Computed values

With transition-state theory on r2SCAN+rVV10 (no better than guessing on published processes), we obtain for the initial uptake of (cyclopentadienyl)trimethoxohafnium with no inhibitor on adsorbate-free Cu(111) paired with AlN(0001) bearing one NH2 or NH3 on each surface Al atom in a 3:1 ratio (precursor supplied at 10 Pa) (remark: this method missed its lab check on sticking probabilities; first steps on ideal surfaces, not a film's selectivity; the limits are for a further step that takes 1 s or no time; this approach missed its lab check on selectivity; uptake on AlN may be too low) a lower bound on log10(r_uptake on Cu(111) / r_uptake on AlN) at 150 °C of 13.5, a lower bound on log10(r_uptake on Cu(111) / r_uptake on AlN) at 250 °C of 8.9, a lower bound on log10(r_uptake on Cu(111) / r_uptake on AlN) at 350 °C of 6.7, an upper estimate of log10 of the uptake rate on Cu(111) relative to AlN at 150 °C of 15.0, an upper estimate of log10 of the uptake rate on Cu(111) relative to AlN at 250 °C of 12.7 and an upper estimate of log10 of the uptake rate on Cu(111) relative to AlN at 350 °C of 10.9.